Compound  Case  Functional  Remark  Surface stress along the cell's 6.69 Å edge (positive if tensile) [N/m]  Surface stress perpendicular to the cell's 6.69 Å edge (positive if tensile) [N/m]  Magnitude of the shear surface stress along the cell's 6.69 Å edge [N/m]
a free-standing (-111) film of 8 cation layers cut from monoclinic (P21/c) HfO2  with 4 H2O taken up on each face per 44 Å² cell  r2SCAN+rVV10  not checked against measurements  1.21  1.71  0.11